tetragonal Li4Fe3AlO8 (P-4m2, no. 115) | r2SCAN+U | shear modulus 93 GPa | modulus of elasticity in tension 230 GPa
Sr2GaNbO6 (I4/m) | DFT-r2SCAN | theoretical density 5.87 g/cm^3 | ΔE vs. competing phases -28 meV per atom | cohesion energy 5.97 eV per atom
C4H2ON3ClF6 (P21/c) | r2SCAN+D4 | lattice energy (E_latt) 87.6 kJ mol⁻¹
LiCo2O4 (C2/c) | r2SCAN+U | net spin moment 0.00 μB/atom
SrCaYRuO6 (Pc) | DFT-r2SCAN | maximum local moment m_max 1.60 μB | saturation magnetisation μ_0M_s 0.00 T | energetic preference for ferromagnetism over the lowest-lying alternative ordering -29 meV per magnetic atom
rhombohedral Fe2Co2Al7 (R-3m, no. 166), u: 5.6, double counting: fixed, bands: pbesol, kelvin: 600 | PBEsol+DMFT at 600 K with U = 5.6 eV and a fixed double counting, paramagnetic | charge gap of the paramagnetic DMFT solution 0.0 eV | DMFT mass renormalization 2.01 | γ_DMFT per f.u. 37.9 mJ/(mol K²) | largest screened local moment along one axis from paramagnetic DMFT 1.00 μB | largest unscreened (instantaneous) local moment along one axis within DMFT 1.88 μB
orthorhombic BaMgH4 (Cmcm, no. 63) | DFT-r2SCAN | mass loss as H2 in the first decomposition step 0.61 %
CdCr2SeS3 (Imm2) | DFT-HSE06 | calculated band-gap energy 1.73 eV